Computed values

Task: estimate the PBEsol + Boltzmann transport with electron-phonon scattering result for AuCu3-type YSn3 (remark: the same calculation in r2SCAN missed its lab check; the phonons aren't converged).
Answer: electron-phonon resistivity ρ_e-ph at T = 295 K 21.3 μΩ cm and phonon-limited electron mean free path at 295 K, calculated as ρλ divided by the phonon-limited resistivity 4.26 nm